Calculated properties

Task: estimate the r2SCAN-D4/SMD//B3LYP-D4 result for the aqueous Sn(OH)₃-OSn(OH)₃ + H₂SO₄ reaction (Sn–O cleavage, SnO₂ cluster model) (3 further explicit waters, etchant at 1 mol/L, its parts already together, a path on which the metal first binds the new group) (remark: this method missed its lab check; the metal has fewer neighbors than in many solids, so may react far more easily than its film; the metal may hold too few waters; ωB97M-V's barriers on metals are below measured ones; forms with a further bridge, which can be much lower, were left out).
Answer: Gibbs energy barrier at 25 °C (largest rise from the reactants or any minimum reached first) 53.1 kJ/mol and log10 of the Eyring rate per bond in s⁻¹ (25 °C, 1 mol/L of preassociated etchant) 3.5

Task: estimate the r2SCAN+rVV10//rev-vdW-DF2 result for the reaction CHNH* → HCN* + H* on Si-terminated ZrSi2(021) (axes c < a < b) (remark: the same calculation in rev-vdW-DF2 missed its lab check).
Answer: activation barrier from the adsorbed reactant 1.21 eV

Q: What does PBE0-D3(BJ)/SMD//B3LYP-D4 give for the aqueous cleavage of the Si-O bond of Si(OH)-O at a corner of the cube Si8O12, whose other corners bear H (a cluster model of SiO2) by water (3 further explicit waters, in pure water, associative path) (remark: this method missed its lab check; the change with temperature is unreliable)?
A: The log10 of the Eyring rate per bond in s⁻¹ (80 °C, in pure water) is -3.1 and the log10 of the Eyring rate per bond in s⁻¹ (160 °C, in pure water) is -1.9.

Q: What does DD-RSH-CAM give for a zinc interstitial defect in GeSi₃ (P4̄m2) (an ordered alloy) (remark: a charge may not be stable; a lower state may be missing; this method missed its lab check)?
A: The transition level above valence band (+2/+1) is 0.25 eV and the transition level below conduction band (+2/+1) is 0.64 eV.

Task: estimate the PBEsol ΔSCF on r2SCAN+rVV10 geometries result for an N atom (bonded to 2 H and C, and to Hf of the surface; donating an H bond to O) of intact adsorbed BuNH2 on OH-terminated m-HfO₂(1̄11) (terminal OH: 2.3 nm⁻², bridging OH: 2.3 nm⁻²) (coverage 0.76 per nm²) (remark: not checked against measurements).
Answer: core-level N 1s binding-energy shift (relative to N bonded to 2 H and C in gaseous BuNH2) -0.25 eV

Task: estimate the r2SCAN+rVV10 result for an O vacancy with added F near the interface of amorphous HfO2 on monolayer WSe2 (2.0 Å into the amorphous HfO2 from interface 1) (remark: one site in one model; the defect moves or rebonds away from this site; includes a wider rearrangement of the stack; a lower structure may be missing; not checked against measurements).
Answer: binding energy (positive if bound) relative to a free F atom (Fermi level at the VBM of monolayer WSe2) 5.79 eV, binding energy (positive if bound) relative to a free F atom (Fermi level at mid-gap of monolayer WSe2) 6.49 eV and binding energy (positive if bound) relative to a free F atom (Fermi level at the CBM of monolayer WSe2) 7.20 eV

Task: estimate the HSE06 ΔSCF on r2SCAN geometries result for a chlorine-for-phosphorus substitution in InP (charge +2, atom: In with 3 P at 2.51 Å and 1 Cl at 2.87 Å, 2.9 Å from the defect) (remark: such values missed their lab check, which had only other elements; one k-point can split like atoms by about 0.3 eV).
Answer: core-level In 3d binding-energy shift (relative to the perfect crystal) 1.06 eV

Q: What does r2SCAN+rVV10 give for a shorted capacitor of polar (Pca21) Hf0.5Zr0.5O2 (001) between Ni(110) electrodes (8 cation planes thick, ordered alloy, fcc Ni strained to fit the film, abrupt single-domain model, polarization counted from cubic fluorite) (remark: this method missed its lab check; includes any change in the interface's bonding)?
A: The change in the electron barrier on polarization switching (pointing away from the electrode minus toward it) is -0.58 eV, the change in the electron barrier on polarization switching (pointing away from the electrode minus toward it, scaled to a thick film) is -0.49 eV and the effective screening length is -0.040 Å.

Task: estimate the r2SCAN + Landauer transport result for the Σ3 [11̄0] (221̄)/(001) asymmetrical tilt grain boundary in bcc niobium (remark: this method missed its lab check; may not be converged).
Answer: specific resistance 0.515 fΩ m², mean electron reflection probability (incident from the (22-1) grain) 48.7 %, mean electron reflection probability (incident from the (001) grain) 50.2 % and Landauer conductance per area 0.9600 ×10¹⁵ S/m²

Q: What does HSE06 give for Y/Ta co-doped tetragonal HfO₂ (P42/nmc) with 3.12% Y and 3.12% Ta on the cation sites (stress-free, one quasi-random Hf30YTaO64 cell) (remark: the same calculation in r2SCAN+rVV10 missed its lab check; the tetragonal cell is distorted, and is tetragonal only on average; the cell is held, and may deform if free)?
A: The mean static permittivity (at fixed strain) is 58.5, the lowest principal static permittivity (at fixed strain) is 18.7, the middle principal static permittivity (at fixed strain) is 75.5 and the highest principal static permittivity (at fixed strain) is 81.3.

Task: estimate the harmonic transition-state theory on RPBE//rev-vdW-DF2 result for the dissociation of adsorbed CHC(CF₂)O into adsorbed CHC(CF)O and F on Cu(111).
Answer: log10 of the forward rate constant in s⁻¹ (200 °C) 6.6, log10 of the forward rate constant in s⁻¹ (300 °C) 7.8, log10 of the forward rate constant in s⁻¹ (400 °C) 8.6 and log10 of the backward rate constant in s⁻¹ (300 °C, per site at unit coverages) 8.0

Q: What does rev-vdW-DF2 give for SiClN(C(CH3)(NCH(CH3)2))(CH(CH3)2) adsorbed on Ni-terminated δ-Ni2Si(100) (axes b < a < c)?
A: The N-Si bond length within the adsorbate is 1.82 Å and the Si-Cl bond length within the adsorbate is 2.13 Å.

Task: estimate the harmonic transition-state theory on r2SCAN+rVV10//rev-vdW-DF2 result for the reaction Rh(MeCp)(chd)* + O* → Rh(cyclo[CH2CHCHCHCHCH])(MeCp)* + OH* on Rh(211) (chd: 1,3-cyclohexadiene) (remark: the same calculation in rev-vdW-DF2 missed its lab check on barriers; the slab's lower magnetic state isn't used).
Answer: log10 of the forward rate constant in s⁻¹ (200 °C, per site at unit coverages) 0.3, log10 of the forward rate constant in s⁻¹ (300 °C, per site at unit coverages) 2.6 and log10 of the forward rate constant in s⁻¹ (400 °C, per site at unit coverages) 4.2

Q: What does ωB97X-D3(BJ) give for the oxidative addition reaction PtCl₂(CO)₂ + CH₃CH₂I → Pt(C₂H₅)Cl₂I(CO)₂ in the gas phase?
A: The Hirshfeld charge on the Pt in the first reactant is 0.33 e, the C-I distance (reacting bond in the second reactant) is 2.13 Å, the C-I Mayer bond order (reacting bond in the second reactant) is 1.03 and the Hirshfeld charge on the C at the reaction site in the second reactant is -0.08 e.

Q: What does CCSD(T)//ωB97X-D3(BJ) give for the formation of the weakly bound complex GaH₃⁺ plus free NH₃ and 2 outgoing electrons by electron impact on gas-phase GaH₃(NH₃) (remark: not checked against measurements)?
A: The thermochemical threshold energy at 0 K is 11.12 eV.

Task: estimate the transition-state theory on optB88-vdW//r2SCAN+rVV10 result for the reaction Ru(EtCp)2 → C14H17Ru* + H* (by C-H scission; Ru(EtCp)2 = bis(ethylcyclopentadienyl)ruthenium) at a full inhibitor layer of isopropanol (bound by iPrOH → C3H7O* + ½ H2; 3.8 per nm²) on clean (0001) facet of Ru (1.57 nm² cell, gas at 10 Pa) (remark: not checked against measurements; an unconfirmed saddle; the inhibitors move aside, over an unknown barrier; with estimated vibrations).
Answer: Arrhenius activation energy of the reaction from the adsorbed state (250 °C) 1.06 eV, log10 of the rate constant of the reaction from the adsorbed state in s⁻¹ (250 °C) 2.6, log10 of the reverse rate constant in s⁻¹ (250 °C) 7.5 and log10 of the reaction probability per collision (250 °C) -9.0

Q: What does rev-vdW-DF2//r2SCAN+rVV10 give for the reaction GeH3* + H* → GeH2* + H2(g) (elimination from an adsorbed fragment; the group's H leaves with the other site's H) at two bonded surface atoms (Ge-GeH3 and Ge-H) on otherwise H-terminated Si(110) (1.25 nm² cell) (remark: not checked against measurements)?
A: The reaction energy (to the separated products, at the best site found) is 1.32 eV.

Q: What does LAK + Boltzmann transport with a constant mean free path give for Cd₇Sc (Cmcm) (r2SCAN structure, axes a < c < b) (remark: the same calculation in r2SCAN missed its lab check; the mean Hall coefficient's sign depends on the scattering that is assumed)?
A: The ordinary weak-field Hall coefficient at 295 K (negative if electron-like) (field along a) is 0.589 ×10⁻¹⁰ m³/C, the ordinary weak-field Hall coefficient at 295 K (negative if electron-like) (field along b) is -0.267 ×10⁻¹⁰ m³/C, the ordinary weak-field Hall coefficient at 295 K (negative if electron-like) (field along c) is 1.16 ×10⁻¹⁰ m³/C and the ordinary weak-field Hall coefficient at 295 K (negative if electron-like) (averaged over directions) is 0.494 ×10⁻¹⁰ m³/C.

Task: estimate the LDA result for magnesium- and vanadium-codoped wurtzite AlN, with 33.3% and 16.7% of cation sites occupied, respectively (stress-free, one quasi-random Al24Mg16V8N48 cell, single domain) (remark: not checked against measurements; the gap is narrow, which makes responses unsure; functionals disagree widely).
Answer: piezoelectric constant e33 2.78 C/m²

Task: estimate the PBE0-D3(BJ)//ωB97X-D3(BJ) result for the vapor-phase elimination of atomic I from OsI₄ to give OsI₃ (remark: not checked against measurements).
Answer: bond dissociation energy at 0 K 2.25 eV

Q: What does LDA on r2SCAN+rVV10 geometries give for a shorted capacitor of polar (Pca21) Hf0.5Zr0.5O2 (111) between Ru(0001) electrodes (6 cation planes thick, ordered alloy, hcp Ru strained to fit the film, abrupt single-domain model, polarization counted from cubic fluorite, with 1/4 O added for each outermost cation at its top interface, polarized toward the top interface) (remark: the same calculation in HSE06 missed its lab check)?
A: The electron barrier (interface that the polarization points away from) is 1.51 eV, the electron barrier (interface that the polarization points toward) is 1.64 eV, the hole barrier (interface that the polarization points away from) is 2.46 eV and the hole barrier (interface that the polarization points toward) is 2.34 eV.

Q: What does binary-encounter-Bethe (BEB) theory on Hartree-Fock orbitals with an ωB97M-V threshold give for gaseous TiCpMe3 (name: (cyclopentadienyl)trimethyltitanium) (remark: not checked against measurements; Hartree-Fock's electronic state may differ from DFT's)?
A: The electron-impact ionization rate coefficient (Maxwellian electrons, kT = 2 eV) is 7.1e-16 m³/s, the electron-impact ionization rate coefficient (Maxwellian electrons, kT = 3 eV) is 5.3e-15 m³/s, the electron-impact ionization rate coefficient (Maxwellian electrons, kT = 5 eV) is 3.2e-14 m³/s and the electron-impact ionization rate coefficient (Maxwellian electrons, kT = 10 eV) is 1.6e-13 m³/s.

Task: estimate the r2SCAN result for an In atom (neighbours O at 2.06, 2.14, 2.15, 2.18, 2.27 and 2.43 Å; nearest metal Zn at 3.11 Å; 4.31 Å from the defect) at an O vacancy (charge +1; the missing O was bonded to 3 Ga; nearest metals Ga at 1.7 Å, Ga at 2.7 Å, Ga at 3.2 Å, Zn at 3.3 Å and Zn at 3.4 Å) in amorphous 1:2:1 indium-gallium-zinc oxide (remark: a learned potential made the glass; this form is never the stable one in HSE06).
Answer: net s spin on the atom (in its PAW sphere) 0.003 electrons, net p spin on the atom (in its PAW sphere) 0.000 electrons and net d spin on the atom (in its PAW sphere) 0.000 electrons

Task: estimate the RPBE-D3//r2SCAN+rVV10 result for OH adsorbed on AlN(0001), with NH2 on three in four of the top Al atoms and NH3 on the rest (coverage 1.00 per nm², intact) (remark: not checked against measurements; the slab has an unscreened polarization field).
Answer: adsorption energy (negative if bound) -0.85 eV